Compound & Space group & Case & Method & Result \\
\hline
Zr2TiCu & - & (110) film, about 11 Å thick, with Ag for the outermost Cu & PBEsol & mean NN distance 2.813 Å; separation of the outermost nuclei along the surface normal 8.816 Å; substituent–host nearest-neighbor distance in the film 2.847 Å \\
lanthanum yttrium nickel germanide (LaYNi₂Ge₄) & Amm2 & (110) face, film thickness 4.4 Å & r²SCAN & mean NN distance 2.472 Å; film thickness (nucleus to nucleus) 3.148 Å; shortest interatomic distance 2.278 Å \\
indium aluminum arsenide (InAl₅As₆) & C2 & (100) face, film thickness 12.2 Å & r²SCAN & mean NN distance 2.453 Å; film thickness (nucleus to nucleus) 10.90 Å; shortest interatomic distance 2.420 Å \\
Ru2Ni & Cmcm & (001) surface, 4.2 Å film & r²SCAN & mean NN distance 2.504 Å; film thickness (nucleus to nucleus) 2.080 Å; shortest interatomic distance 2.501 Å \\
RuPt₈ intermetallic & I4/mmm & (110) face, film thickness 11.7 Å & r²SCAN & mean NN distance 2.703 Å; film thickness (nucleus to nucleus) 9.698 Å; shortest interatomic distance 2.663 Å \\
strontium lanthanum copper antimonide (SrLaCu₂Sb₂) & P-3m1 & (11-20) face, film thickness 8.8 Å & r²SCAN & mean NN distance 2.722 Å; film thickness (nucleus to nucleus) 6.990 Å; shortest interatomic distance 2.477 Å \\
CaTi2WO8 & C2/m & (100) surface, 3.5 Å film & HSE06 & mean NN distance 1.837 Å; film thickness (nucleus to nucleus) 2.433 Å; shortest interatomic distance 1.488 Å \\
Ca₂RhAl intermetallic & R3m & (11-20) face, film thickness 4.2 Å & r²SCAN & mean NN distance 2.586 Å; film thickness (nucleus to nucleus) 3.067 Å; shortest interatomic distance 2.373 Å \\
MgZr₃Co₂ intermetallic & P4/mmm & (101) face, film thickness 5.9 Å & PBEsol & mean NN distance 2.540 Å; film thickness (nucleus to nucleus) 4.615 Å; shortest interatomic distance 2.362 Å \\
TiNiAl2 & P4/mmm & (110) surface, 4.0 Å film & PBEsol & mean NN distance 2.486 Å; film thickness (nucleus to nucleus) 2.023 Å; shortest interatomic distance 2.428 Å \\
Ba3RhC3N3 & P63/m & (0001) surface, 5.7 Å film & r²SCAN & mean NN distance 1.768 Å; film thickness (nucleus to nucleus) 2.879 Å; shortest interatomic distance 1.229 Å \\
tin zinc sulfide (SnZnS₂) & P6₃mc & nanosheet, 3 monolayers & r2SCAN+rVV10 & mean NN distance 2.430 Å; separation of the outermost nuclei along the surface normal 19.84 Å; mean interlayer distance 7.650 Å \\
Pt3 S5 Se5 Ti2 & Cm & nanosheet, 1 layer thick & r2SCAN+D3(BJ) & mean NN distance 2.420 Å; separation of the outermost nuclei along the surface normal 3.358 Å; lattice parameter along the a axis 3.563 Å; b-axis length 15.18 Å \\
La6Co2N & C2/m & (110) surface, 14.9 Å film & r²SCAN & mean NN distance 2.419 Å; film thickness (nucleus to nucleus) 13.30 Å; shortest interatomic distance 2.222 Å \\
MnFe2Co2 & Fmmm & (001) surface, 9.9 Å film & r²SCAN & mean NN distance 2.405 Å; film thickness (nucleus to nucleus) 8.049 Å; shortest interatomic distance 2.381 Å \\
MoSn₅ intermetallic & I4/mcm & (100) face, film thickness 7.1 Å & r²SCAN & mean NN distance 2.825 Å; film thickness (nucleus to nucleus) 6.018 Å; shortest interatomic distance 2.803 Å \\
ScV₂ intermetallic & I4/mmm & (110) face, film thickness 4.5 Å & r²SCAN & mean NN distance 2.526 Å; film thickness (nucleus to nucleus) 3.867 Å; shortest interatomic distance 2.394 Å \\
As1 La1 Sb1 Y1(11-20) surface & R3m & film thickness 8.6 Å & r²SCAN & mean NN distance 2.903 Å; film thickness (nucleus to nucleus) 6.962 Å; shortest interatomic distance 2.808 Å \\
Hf2ZrTaS8 & C2/m & sheet, 1 layer & r2SCAN+D3(BJ) & mean NN distance 2.501 Å; separation of the outermost nuclei along the surface normal 2.952 Å; lattice parameter along the a axis 7.147 Å; b-axis length 12.38 Å \\
magnesium hafnium sulfide (MgHf₂S₄) & C2/m & (001) face, film thickness 5.5 Å & r²SCAN & mean NN distance 2.381 Å; film thickness (nucleus to nucleus) 4.800 Å; shortest interatomic distance 2.274 Å \\
CuAl2AsSe2 & I-4m2 & (100) surface, 5.9 Å film & r²SCAN & mean NN distance 2.393 Å; film thickness (nucleus to nucleus) 4.621 Å; shortest interatomic distance 2.349 Å \\
CdSe & P42/mnm & (100) surface, 11.1 Å film & HSE06 & mean NN distance 2.599 Å; film thickness (nucleus to nucleus) 8.774 Å; shortest interatomic distance 2.541 Å \\
Mg2La3Ag & P4/mmm & (110) surface, 11.0 Å film & r²SCAN & mean NN distance 3.267 Å; film thickness (nucleus to nucleus) 8.582 Å; shortest interatomic distance 3.155 Å \\
MgHfNiZn intermetallic & F-43m & (110) face, film thickness 4.4 Å & r²SCAN & mean NN distance 2.598 Å; film thickness (nucleus to nucleus) 3.162 Å; shortest interatomic distance 2.504 Å \\